Compound	System	Functional	Remark	Result
Si(100)-(2×1) fully terminated by H–Si–Si–NH2 dimers, all oriented the same way along the row	reaction N-H* + Si2Cl6 → N-Si(SiCl3)Cl2* + HCl (first ligand exchange; SiCl3 = trichlorosilyl), 1.18 nm² supercell	RPBE//r2SCAN+rVV10	r2SCAN+rVV10 missed its lab check on barriers	activation barrier (largest rise from a minimum to a saddle) 0.82 eV; reverse barrier (largest rise from a minimum to a saddle) 0.66 eV
amorphous Al2O3 (7.2 F nm⁻²)	ligand transfer F* + AlCl2(CH3) → Cl* + AlFCl(CH3), which hands Cl to a top Al atom (originally bonded to 2 O and 2 F), 1.11 nm² surface cell	RPBE//r2SCAN+rVV10	r2SCAN+rVV10 missed its lab check on barriers; a higher saddle may lie on the way; one patch of a glass that a learned potential made; the surface is metastable, as it has a lower form	activation barrier (from the adsorbed state) 0.66 eV; transition-state energy (relative to the separated reactants) -0.21 eV; reverse barrier (from the adsorbed products) 0.22 eV; overall barrier (largest rise from any state to a later one, desorption included) 0.93 eV
clean Co(0001)	reaction TaCl5 → TaCl4* + Cl* (dissociative adsorption), 0.84 nm² surface cell	RPBE//r2SCAN+rVV10	r2SCAN+rVV10 missed its lab check on barriers	activation barrier (from the adsorbed state) 0.08 eV; transition-state energy (relative to the separated reactants) -0.45 eV; reverse barrier 0.31 eV
fluorinated anatase TiO2 (001) with terminal F at 4.7 atoms per nm²	etch step HF(g) → F (on 1 Ti) + H (on 1 O), with the surface's Ti-F formed (HF splitting its H-F bond, starting over Ti and O), 1.28 nm² surface cell	HSE06-D3(BJ)//r2SCAN+rVV10	not checked against measurements	activation barrier (from the adsorbed state) 0.16 eV; transition-state energy (relative to the separated reactants) -0.11 eV; reverse barrier 0.59 eV; overall barrier (largest rise from any state to a later one) 0.16 eV
amorphous SiO2 with 4.1×10¹⁴ OH/cm²	reaction O-H* + O-GeH3* → (O)2GeH2* + H2 (later ligand exchange; following O-H* + Ge2H6 → O-GeH3* + GeH4; the grafted Ge is bonded to one O of the surface; GeH3 = germyl), 1.45 nm² surface cell	r2SCAN+rVV10	this method missed its lab check on barriers; may be largely strain; one patch of a glass that a learned potential made	activation barrier 2.00 eV; reverse barrier (from the adsorbed products) 1.55 eV
H-passivated InN(0001) (2×2) surface with N adatoms	reaction NH2(g) + H* → NH3(g) (abstraction by a radical) at a surface N adatom, 1.30 nm² surface cell	rev-vdW-DF2//r2SCAN+rVV10	r2SCAN+rVV10 missed its lab check on barriers; the surface has already gained unpaired spins	activation barrier (from the adsorbed state) 0.47 eV; overall barrier (largest rise from any state to a later one, desorption included) 1.11 eV
H-covered (0001) surface of GaN	reaction B(C2H5)3(g) + H* → B(C2H5)2* + C2H6(g) (exchange with a surface group; the molecule's C atom bonds to the surface group's H atom, and the rest of the molecule stays on the surface) at a surface Ga atom, 0.75 ML H coverage, 1.05 nm² surface cell	r2SCAN+rVV10	not checked against measurements; a lower path may exist	activation barrier (from the adsorbed state) 1.67 eV; transition-state energy (relative to the separated reactants) 0.99 eV; reverse barrier (from the adsorbed products) 1.22 eV; overall barrier (largest rise from any state to a later one, desorption included) 1.67 eV
InF3(01-12)	ligand transfer F* + Zn(CH3)2 → CH3* + ZnF(CH3), which hands CH3 to a top In atom (originally bonded to 6 F), 1.17 nm² cell	RPBE//r2SCAN+rVV10	r2SCAN+rVV10 missed its lab check on barriers; a barrierless path may exist; a lower path may exist; the saddle may be that of another motion	activation barrier (from the adsorbed state) -0.06 eV; transition-state energy (relative to the separated reactants) 0.66 eV; reverse barrier (from the adsorbed products) 0.97 eV
clean (110) facet of GaSb	etch step CH3F(g) → CH3 (on 1 Sb) + F (on 1 Ga) (CH3F breaking its C-F bond), 1.58 nm² surface cell	HSE06-D3(BJ)//r2SCAN+rVV10	not checked against measurements	activation barrier (from the adsorbed state) 0.74 eV; transition-state energy (relative to the separated reactants) 0.38 eV; reverse barrier 1.71 eV; overall barrier (largest rise from any state to a later one) 0.74 eV
H-terminated Ge(100)-(2×1) (one H per dimer atom)	etch step (*Ge)2(*GeH)Ge(OCH3) + HF(g) → (*Ge)2GeF(OCH3) + *GeH2 (HF breaking the Ge-Ge dimer bond), 1.28 nm² surface cell	HSE06-D3(BJ)//r2SCAN+rVV10	r2SCAN+rVV10 missed its lab check on barriers	activation barrier (from the adsorbed state) 1.61 eV; transition-state energy (relative to the separated reactants) 1.07 eV; reverse barrier 1.51 eV
InP (111)A (clean, 2x2 reconstruction)	reaction SiH4(g) → SiH3* + H* (dissociative adsorption; SiH3 goes to the P atom and H to the In atom) at two bonded surface atoms (bare In and bare P), 1.80 nm² surface cell	ωB97M-V//r2SCAN+rVV10	r2SCAN+rVV10 missed its lab check on barriers	activation barrier (from the adsorbed state) 1.21 eV; transition-state energy (relative to the separated reactants) 0.93 eV; reverse barrier 1.04 eV; overall barrier (largest rise from any state to a later one) 1.21 eV
LiF (100)	ligand transfer F* + TaCl5 → Cl* + TaFCl4, which hands Cl to a top Li atom (originally bonded to 5 F), 1.18 nm² surface cell	rev-vdW-DF2//r2SCAN+rVV10	r2SCAN+rVV10 missed its lab check on barriers; a higher saddle may lie on the way; a lower path may exist; the saddle may be that of another motion	activation barrier (from the adsorbed state) 0.84 eV; transition-state energy (relative to the separated reactants) -0.25 eV; reverse barrier (from the adsorbed products) 0.51 eV; overall barrier (largest rise from any state to a later one, desorption included) 1.18 eV
silicon-rich amorphous SiN:H containing 13 at.% hydrogen (modeled as Si52N56H16)	reaction Si-N + HCl → Si-Cl + H-N of one molecule with one Si-N bond, bond with the minimum transition-state energy among those sampled	r2SCAN on r2SCAN+rVV10 geometries	barely checked against measurements; the glass is a bond-switching model; probably about 0.2 eV too low, to judge by coupled cluster on molecules; the attacked bond doesn't fully break	activation barrier (from the molecule's lowest state beside the bond) 0.14 eV
amorphous ZrF4	ligand transfer F* + AlCl(CH3)2 → Cl* + AlF(CH3)2, which hands Cl to a top Zr atom (originally bonded to 6 F), 1.39 nm² cell	ωB97M-V//r2SCAN+rVV10	r2SCAN+rVV10 missed its lab check on barriers; a higher saddle may lie on the way; a lower path may exist; one site of one small amorphous model	activation barrier (from the adsorbed state) 0.52 eV; transition-state energy (relative to the separated reactants) -1.08 eV; reverse barrier (from the adsorbed products) 0.41 eV
otherwise adsorbate-free β2(2×4) InAs(001)	reaction H2(g) + Cl* → H* + HCl(g) (exchange with a surface group; the molecule's H atom bonds to the surface group's Cl atom, and the rest of the molecule stays on the surface) at a surface In atom at the trench's edge, neighbouring As site occupied by H, cell area 2.96 nm²	RPBE//r2SCAN+rVV10	not checked against measurements	activation barrier (from the adsorbed state) 1.37 eV; transition-state energy (relative to the separated reactants) 1.39 eV; reverse barrier (from the adsorbed products) 0.13 eV; overall barrier (largest rise from any state to a later one, desorption included) 1.39 eV
MgCl2(10-14)	ligand transfer Cl* + Zn(C2H5)2 → C2H5* + ZnCl(C2H5), which hands C2H5 to a top Mg atom (originally bonded to 5 Cl), 1.56 nm² cell	HSE06-D3(BJ)//r2SCAN+rVV10	r2SCAN+rVV10 missed its lab check on barriers; a lower path may exist; the saddle may be that of another motion	activation barrier (from the adsorbed state) 1.60 eV; transition-state energy (relative to the separated reactants) 0.86 eV; reverse barrier (from the adsorbed products) 0.43 eV
NH2/NH-terminated β-Si3N4(0001) (6.0 NH2/nm², 6.0 NH/nm²)	etch step (*N)2(*NH)Si(CF3) + HCl(g) → (*N)2(*NH)SiCl + CHF3(g) (HCl replacing CF3), 1.50 nm² surface cell	rev-vdW-DF2//r2SCAN+rVV10	r2SCAN+rVV10 missed its lab check on barriers; a higher saddle may lie on the way; a proton is already shared or passed in the adsorbed state	activation barrier (from the adsorbed state) 2.82 eV
Si0.5Ge0.5(100)-(2×1):Cl (one Cl per dimer atom)	etch step (*Ge)GeCl3 + *Si-Cl → *Ge-*Si + GeCl4(g), where the two that stay were already bonded before the step (GeCl4 leaving, with a neighbour's Cl; once the site has reacted with 2 HCl), before its 2.49 Å bond breaks, the reacting Ge has bonded neighbors Cl at 2.15, 2.15, 2.16 Å and Ge at 2.49 Å, simulation cell area 1.22 nm²	HSE06-D3(BJ)//r2SCAN+rVV10 with a ωB97M-V cluster correction	r2SCAN+rVV10 missed its lab check on barriers; includes the strain of a crowded layer; its electronic state is in doubt; one random arrangement of the alloy	activation barrier 2.03 eV
hydroxylated monoclinic ZrO2(-111), with 4.5 bridging OH per nm²	reaction O-AlEt2* + H2O → O-AlEt(OH)* + C2H6 (co-reactant's ligand exchange; following O-H* + AlEt3 → O-AlEt2* + C2H6; the grafted Al is bonded to two O of the surface), 1.33 nm² supercell	HSE06-D3(BJ)//r2SCAN+rVV10	r2SCAN+rVV10 missed its lab check on barriers; a higher saddle may lie on the way; a lower path may exist; the barrier may be largely the molecule's release from another site	activation barrier (from the adsorbed state) 1.73 eV; transition-state energy (relative to the separated reactants) 0.42 eV
HfF4(100)	ligand transfer F* + HBr → Br* + HF, which hands Br to a top Hf atom (originally bonded to 6 F), 1.52 nm² cell	HSE06-D3(BJ)//r2SCAN+rVV10	r2SCAN+rVV10 missed its lab check on barriers; a lower path may exist	activation barrier (from the adsorbed state) 0.59 eV; transition-state energy (relative to the separated reactants) -0.01 eV; reverse barrier (from the adsorbed products) 0.26 eV
clean (001) facet of m-WO3	etch step SF4(g) → F (on 1 W) + SF3 (on 1 O) (SF4 breaking its S-F bond), 1.08 nm² surface cell	RPBE//r2SCAN+rVV10	not checked against measurements; a higher saddle may lie on the way	activation barrier (from the adsorbed state) 1.36 eV; transition-state energy (relative to the separated reactants) 1.52 eV; reverse barrier 0.74 eV; overall barrier (largest rise from any state to a later one) 1.52 eV
3C-SiC(001) (2×1), H-covered apart from the site	reaction PH3(g) → PH2* + H* (dissociative adsorption) at the two atoms of one dimer (bare Si and bare Si), 1.52 nm² surface cell	RPBE//r2SCAN+rVV10	r2SCAN+rVV10 missed its lab check on barriers	activation barrier (from the adsorbed state) 0.39 eV; transition-state energy (relative to the separated reactants) -0.10 eV; reverse barrier 2.30 eV
clean (110) surface of AlSb	reaction H2S(g) → SH* + H* (dissociative adsorption; SH goes to the Al atom and H to the Sb atom) at two bonded surface atoms (bare Al and bare Sb), 1.61 nm² surface cell	HSE06-D3(BJ)//r2SCAN+rVV10	r2SCAN+rVV10 missed its lab check on barriers	activation barrier (from the adsorbed state) 0.97 eV; transition-state energy (relative to the separated reactants) -0.14 eV; reverse barrier 0.74 eV
bare ZnS(110) (zinc-blende phase)	etch step CH3F(g) → CH3 (on 1 S) + F (on 1 Zn) (CH3F breaking its C-F bond), 1.22 nm² surface cell	r2SCAN+rVV10	not checked against measurements	activation barrier (from the adsorbed state) 1.11 eV; transition-state energy (relative to the separated reactants) 0.62 eV; reverse barrier 1.04 eV; overall barrier (largest rise from any state to a later one) 1.11 eV